Computed values

Task: estimate the ωB97X-D3(BJ) result for gaseous BBr2 (name: boron dibromide).
Answer: B-Br distance (center to ligand) 1.878 Å and Br-B-Br angle 126 degrees

Task: estimate the rev-vdW-DF2 result for CH2N adsorbed on the Ni/Si-terminated NiSi(111) surface.
Answer: shortest bond from adsorbate C to surface Si 1.98 Å, shortest bond from adsorbate N to surface Si 1.78 Å, C-H bond length within the adsorbate 1.10 Å and C-N bond length within the adsorbate 1.48 Å

Q: What does rev-vdW-DF2 give for solid-state Ta2I10 (molecular lattice, sp. gr. P-1, primitive-cell Z = 1, hypothetical packing borrowed from the Nb congener) (remark: the crystal's vibrations may need more k-points)?
A: The lowest optical phonon wavenumber at Γ is 28 cm-1.

Q: What does PBE0-D3(BJ)/SMD//B3LYP-D4 give for the aqueous reaction of the OH⁻ ion with Ge(OH)3-NH2 (a model cluster for the oxidised surface of germanium nitride) that breaks the Ge–N bond (associative pathway, 3 additional explicit waters, etchant concentration 1 mol/L) (remark: this method missed its lab check)?
A: The Gibbs energy of the third intermediate relative to the separated reactants (adduct, 25 °C) is -12.4 kJ/mol, the Gibbs energy of the fourth transition state relative to the separated reactants (Ge-N breaks, 25 °C) is -7.2 kJ/mol and the Gibbs energy of the product complex relative to the separated reactants (25 °C) is -28.5 kJ/mol.

Q: What does PBE0-D3(BJ)//ωB97X-D3(BJ) give for the gas-phase dissociative electron attachment e⁻ + InFBr → InF + Br⁻ (remark: not checked against measurements)?
A: The thermochemical threshold energy at 0 K is -1.89 eV.

Task: estimate the r2SCAN with a full core hole result for an O atom (neighbours In at 2.10 Å (which has 5 O), Zn at 2.13 Å (4 O), In at 2.13 Å (6 O), In at 2.17 Å (5 O)) in amorphous In-Ga-Zn-O (In:Ga:Zn = 4:2:3) (pristine, quenched model 3, 1 eV broadening, energies calibrated against the measured ZnO peak) (remark: such values missed their lab check; a learned potential made the glass).
Answer: onset of the O K-edge absorption (where the cross-section reaches 0.25 Mb) 531.62 eV, centroid of the O K-edge absorption (over 528 to 548 eV) 538.49 eV, peak energy of the O K-edge absorption (1st of 3 peaks) 534.0 eV, peak energy of the O K-edge absorption (2nd of 3 peaks) 538.7 eV and peak energy of the O K-edge absorption (3rd of 3 peaks) 542.8 eV

Q: What does RPBE//r2SCAN+rVV10 give for the etch step (*Ge)2(*SiF)GeF + F(g) → (*Ge)2GeF2 + *SiF• (F• breaking the Ge-Si dimer bond, from the Ge side) on Si0.5Ge0.5(100)-(2×1), with one F on each dimer atom (1.22 nm² surface cell) (remark: not checked against measurements; one random arrangement of the alloy)?
A: The reaction energy (from the separated reactants to the product) is -2.84 eV.

Task: estimate the r2SCAN+rVV10 on rev-vdW-DF2 geometries result for an ordered monolayer of the sulfonic acid C8H18O3S (R-SO3H → RSO3* + H*, R = octyl, H* on a surface anion) on unmodified HfO2(-111) in the monoclinic phase (molecular coverage 4.58 nm⁻², 2 per periodic cell) (remark: not checked against measurements).
Answer: reaction energy per molecule (from the uncoated surface and the gas, negative if favourable) -3.17 eV

Q: What does r2SCAN+rVV10 give for surface-hydroxylated hexagonal La2O3(0001) with a rearranged, OH-bearing structure, after adsorption of 3.3 × 10¹⁴ HCl molecules/cm² (1.20 nm² surface cell) (remark: a rebuilt layer, which a real surface needn't reach; from a provisional projection)?
A: The mean H-La ICOHP (added H bonded to 1 La and 1 O) is -0.29 eV, the mean H-La bond order ICOBI (added H bonded to 1 La and 1 O) is 0.02, the mean H-O ICOHP (added H bonded to 1 La and 1 O) is -9.27 eV and the mean H-O bond order ICOBI (added H bonded to 1 La and 1 O) is 0.69.

Q: What does DFT (r2SCAN) give for interstitial H in non-crystalline In-Zn oxide of metal ratio In:Zn = 1:2 (156-atom model no. 2, EF = E_CBM, chemical potential from ½H2) (remark: a learned potential made the glass; not checked against measurements; corrected for the glass's own relaxation)?
A: The formation energy at the most stable site (charge +1) is -1.72 eV.

Task: estimate the B2GP-PLYP-D3(BJ)//ωB97X-D3(BJ) result for the gas-phase dissociative ionization e⁻ + VO(OiPr) → V(OiPr)⁺ + O + 2 e⁻ (remark: not checked against measurements).
Answer: thermochemical threshold energy at 0 K 12.89 eV

Task: estimate the DFT (PBEsol) result for boron-doped wurtzite GaN (25% of cation sites) (zero pressure, one Ga36B12N48 SQS) (remark: not checked against measurements).
Answer: longitudinal sound speed along c at open circuit 8.34 km/s

Q: What does transition-state theory on r2SCAN+rVV10 give for the reaction P-O + H2 → P-H + H-O of one molecule with one P-O bond in BPSG with an atomic ratio B:P:Si = 3:2:14 (modeled as Si28B6P4O75) (for one 1.56 Å bond taken as typical, with O (linking 1 P and 1 Si at 143°) displaced from the attacked P (4-fold coordinated by O)) (remark: not checked against measurements; the glass is a bond-switching model; other bonds change too; may be several orders of magnitude too high; the highest of 2 saddles; the H passes by way of another atom; a higher saddle may lie on the way; no tunnelling or back reaction)?
A: The log10 of the rate constant in s⁻¹ (once the molecule is beside the bond, 25 °C) is -18.7 and the log10 of the rate per bond in s⁻¹ (in equilibrium with the gas at 1 bar, 25 °C) is -30.9.

Task: estimate the r2SCAN+rVV10 result for the reaction [CHO2]* + Hf(NMe2)4 → NMe2* + [CHO2]Hf(NMe2)3 (Hf(NMe2)4 = tetrakis(dimethylamido)hafnium) at a full inhibitor layer of HCOOH (bound by HCOOH + NH2* → CHO2* + NH3; 4.3 per nm²) on amorphous Si3N4 with 4.3 NH2 and 4.3 NH per nm² (1.16 nm² cell) (remark: an unconfirmed saddle; one patch of a glass that a learned potential made; other bonds change too; the slab has a lower form).
Answer: reacting Hf-O distance at the transition state 2.23 Å, reacting N-Si distance at the transition state 1.70 Å, reacting Hf-N distance at the transition state 3.73 Å and reacting O-Si distance at the transition state 2.26 Å

Task: estimate the LAK on r2SCAN geometries result for an O atom (bonded to 1 In and 3 Zn; 2.62 Å from the defect) at an O vacancy holding two H (charge +2; as one H on metal and a hydroxyl; the missing O was bonded to 1 Ga and 3 Zn; nearest metals Ga at 1.7 Å, Zn at 2.1 Å, Zn at 2.2 Å, Zn at 2.7 Å and Ga at 3.0 Å) in amorphous In-Ga-Zn-O (In:Ga:Zn = 1:3:2) (remark: such values missed their lab check; a learned potential made the glass; includes a lasting rearrangement of the glass).
Answer: quadrupole coupling C_Q of ¹⁷O -2.18 MHz

Task: estimate the harmonic transition-state theory on optB88-vdW//rev-vdW-DF2 result for the AlH3Cl* + ScCl2* → AlH2Cl* + ScHCl2* step on the (111) surface of Al3Sc with mixed Al/Sc termination (remark: the same calculation in rev-vdW-DF2 missed its lab check on barriers; the barrier may be too low, as DFT didn't follow the whole path).
Answer: log10 of the backward rate constant in s⁻¹ (300 °C, per site at unit coverages) 10.7

Q: What does r2SCAN with half a core hole give for the mean spectrum of 8 random O atoms in low-density non-crystalline InGaZnO4 (mass density 4.75 g/cm³) (pristine, quenched model 4, 1 eV broadening, energies calibrated against the measured ZnO peak) (remark: not checked against measurements; a learned potential made the glass)?
A: The peak cross-section of the O K-edge absorption (1st of 2 peaks) is 0.91 Mb and the peak cross-section of the O K-edge absorption (2nd of 2 peaks) is 0.95 Mb.

Task: estimate the DFT (r2SCAN) result for V_O–N complex near the a-HfO2/a-In2O3 interface (a-In2O3 side of interface 1, d = 1.3 Å) (remark: one site in one model; one charge is only metastable; the glass itself may hold the carrier; the same calculation in HSE06 missed its lab check).
Answer: transition level above valence band of amorphous In2O3 (0/-1) 1.36 eV

Task: estimate the DFT (r2SCAN) result for an O atom (bonded to 3 In and 1 Zn; 3.90 Å from the defect) at an O vacancy holding two H (charge 0; as two H on metals; the missing O was bonded to 4 In and 1 Zn; nearest metals Zn at 1.7 Å, In at 2.4 Å, In at 2.6 Å, In at 2.7 Å and In at 2.7 Å) in amorphous In-Zn oxide (In:Zn = 5:1) (remark: not checked against measurements; a learned potential made the glass; with the core hole its sign may differ).
Answer: initial-state O 1s binding-energy shift (relative to its element's mean in the defect-free film) 0.41 eV and initial-state O 1s binding-energy shift (relative to the same atom without the defect) 0.28 eV

Q: What does HSE06-D3(BJ)//r2SCAN+rVV10 give for the reaction [C5H9O2]* + MoO2Cl2 → Cl* + [C5H9O2]MoO2Cl at a full inhibitor layer of pivalic acid (bound by tBuCOOH + OH* → C5H9O2* + H2O; 2.8 per nm²), less one molecule per cell, on a-SiO2 (4.1 OH/nm²) (1.45 nm² supercell) (remark: not checked against measurements; one patch of a glass that a learned potential made; the slab has a lower form)?
A: The transition-state energy (relative to the separated reactants) is 1.01 eV, the activation barrier (from the adsorbed state) is 1.82 eV, the reaction energy (from the separated reactants to the adsorbed products) is 0.52 eV and the reaction energy (from the separated reactants to the separated products) is 0.42 eV.

Q: What does r2SCAN+rVV10 give for rocksalt-structured GaN with substitutional Sc at a cation fraction of 37.5% (zero pressure, one Ga30Sc18N48 SQS) (remark: this method missed its lab check)?
A: The energy relative to the wurtzite phase is 295.9 meV per formula unit.

Q: What does rev-vdW-DF2 give for H atom transfer from adsorbed SiH2 to the Si-terminated C54-TiSi2(111) surface, leaving SiH* (remark: the surface itself rearranges)?
A: The Si-H distance in the transition state (breaking bond) is 1.94 Å, the magnitude of the transition state's imaginary frequency (rigid slab) is 465 cm-1, the net Bader charge on the adsorbate in the transition state is -0.49 e and the zero-point correction to the forward barrier is -0.06 eV.

Task: estimate the harmonic transition-state theory on rev-vdW-DF2 result for the reaction Al(N(CH3)2)(C2H5)* → Al(N(CH3)2)* + C2H5* on Al-terminated γ-TiAl(110) (remark: this method missed its lab check on barriers).
Answer: log10 of the forward rate constant in s⁻¹ (200 °C) 4.8, log10 of the forward rate constant in s⁻¹ (300 °C) 6.4, log10 of the forward rate constant in s⁻¹ (400 °C) 7.5 and log10 of the backward rate constant in s⁻¹ (300 °C, per site at unit coverages) 13.0

Q: What does hybrid DFT (HSE06) give for interstitial C near the interface of SiO2 on the polar faces of 4H-SiC (2.2 Å into amorphous SiO2 from interface 2 (C face, (000-1), of 4H-SiC), bonded to 2 O + 1 Si at charge +2 and to 1 O + 2 Si at charge -2) (remark: one site in one model; includes a wider rearrangement of the stack; this method missed its lab check; includes rebonding)?
A: The mass-weighted displacement ΔQ between the charge states (+2/0) is 12.8 amu^½ Å.

Q: What does PBE0-D3(BJ)//ωB97X-D3(BJ) give for the H-loss channel forming BFCl⁻ in DEA to gaseous BHFCl (remark: not checked against measurements)?
A: The thermochemical threshold energy at 0 K is 3.16 eV.

Task: estimate the HSE06 on r2SCAN geometries result for a Zn atom (bonded to 5 O; 3.14 Å from the defect) at an O vacancy holding two H (charge +2; as one H on metal and a hydroxyl; the missing O was bonded to 2 In and 2 Zn; nearest metals In at 2.0 Å, Zn at 2.2 Å, In at 2.4 Å, Zn at 2.7 Å and Zn at 3.1 Å) in amorphous In-Ga-Zn-O (In:Ga:Zn = 3:1:1) (remark: such values missed their lab check; a learned potential made the glass).
Answer: quadrupole coupling C_Q of ⁶⁷Zn -27.4 MHz

Task: estimate the scalar-relativistic r2SCAN result for a free pair of neutral neon and gallium atoms (lowest-energy spin-unrestricted solution found).
Answer: net number of unpaired spins (1.6 Å apart) 1, net number of unpaired spins (1.8 Å apart) 1, net number of unpaired spins (2 Å apart) 1, net number of unpaired spins (2.2 Å apart) 1, net number of unpaired spins (2.4 Å apart) 1 and net number of unpaired spins (2.6 Å apart) 1

Task: estimate the RPBE result for Hg substituting for Al at the Σ7 (321)[-111] symmetric tilt grain boundary in fcc Al (one Hg atom per 0.30 nm² of boundary, pulled along its normal at 0 K with the lateral lattice held, 52-site bicrystal 4.9 Å across at its narrowest with boundaries 14 Å apart, strain counted from the clean bicrystal's length, tension positive) (remark: a rearranged structure's, as it has already given way in part).
Answer: normal stress (at 21% strain) 4.2 GPa

Task: estimate the rev-vdW-DF2 on r2SCAN+rVV10 geometries result for one Kr atom in amorphous ZrO2 (remark: not checked against measurements; a learned potential made the glass; may be too low, as a cell with no path isn't counted; in some cells a lower path may be missing, or one of the path's saddles is unconfirmed, so the barrier may be too low).
Answer: barrier to permeation (highest point of the easiest path through the glass, relative to the free gas, median over 4 cells) 6.18 eV and barrier to diffusion (highest point of the easiest path through the glass, relative to the lowest site, median over 4 cells) 4.09 eV

Q: What does rev-vdW-DF2//r2SCAN+rVV10 give for the removal of one surface atom as TiBr4(g) on clean (110) surface of rutile-phase TiO2 following HBr adsorption to a coverage of 3.5 molecules/nm² (1.15 nm² surface cell) (remark: not checked against measurements; an upper bound; sensitive to the slab's thickness)?
A: The removal energy (at the easiest site found, with any ligands taken from the surface) is 4.17 eV.

Task: estimate the scalar-relativistic r2SCAN result for a free pair of neutral magnesium and rhenium atoms (lowest-energy electronic solution found, interaction potential in units of the bare nucleus–nucleus Coulomb energy) (remark: not checked against measurements).
Answer: screening function (0.25 Å apart) 0.165, screening function (0.3 Å apart) 0.126, screening function (0.35 Å apart) 0.0978, screening function (0.4 Å apart) 0.0778, screening function (0.45 Å apart) 0.0626 and screening function (0.5 Å apart) 0.0505

Task: estimate the r2SCAN ΔSCF result for an In atom (neighbours O at 2.13, 2.13, 2.20, 2.20 and 2.58 Å; H at 1.88 Å; nearest metal In at 3.16 Å; 1.88 Å from the defect) at an O vacancy holding two H (charge 0; as two H on metals; the missing O was bonded to 1 In and 2 Zn; nearest metals Zn at 2.2 Å, In at 2.2 Å, Zn at 2.4 Å, In at 2.9 Å and Zn at 3.2 Å) in amorphous In-Ga-Zn-O (In:Ga:Zn = 2:1:3) (remark: not checked against measurements; a learned potential made the glass).
Answer: core-level In 3d binding-energy shift (relative to its element's mean in the defect-free film) 0.13 eV